Compound; Space group; Functional; Result
Ba6MgIn3; P21/m; r²SCAN; net spin moment 0.00 μB per atom
BaCaSc2F10; I4/mmm; r²SCAN; "distance between the nearest scandium and fluorine atoms 2.03 Å; distance between the nearest calcium and fluorine atoms 2.27 Å; distance between the nearest barium and fluorine atoms 2.66 Å"
CaBaGe; #62; HSE06; "calculated E_g^dir 0.67 eV; calculated band gap with SOC 0.67 eV"
GaCuPt2; #139; r²SCAN; calculated electronic band gap 0.00 eV
Fr2AgBiCl6; Fm-3m; r2SCAN shifted to the HSE06 gap + SOC; "589 nm absorption coefficient due to k-conserving transitions 0.00 per μm; ideal PCE at 0.5 μm absorber thickness (direct transitions only) 5.0 %"
MoWCa2O6; #14; HSE06; calculated E_g^dir 1.33 eV
Pt9LaSr2; #166; r²SCAN; "mean net atomic charge of Sr from Bader analysis 1.38 e; mean net atomic charge of La from Bader analysis 1.77 e; mean net atomic charge of Pt from Bader analysis -0.50 e"
Ga3Ir4MnCa2; #115; r²SCAN; "mean net atomic charge of Ca from Bader analysis 1.45 e; mean net atomic charge of Mn from Bader analysis 0.73 e; mean net atomic charge of Ir from Bader analysis -1.25 e; mean net atomic charge of Ga from Bader analysis 0.46 e"